Compound, System, Method, Remark, Bader charge of Cu (ground state) [e], "Bader charge of Cu (with the core hole, counting its charge) [e]"
bare Cu(111), "surface Cu atom (bonded to 9 Cu, and to Cl of the adsorbate; level with the adsorbate-free surface's top heavy atom; one of 3 alike) beside the adsorbed product of the step SiH2Cl2 → SiH2Cl* + Cl*, coverage 1.14 per nm²", r²SCAN on r²SCAN+rVV10 geometries, the product may have lower forms, 0.14, 0.64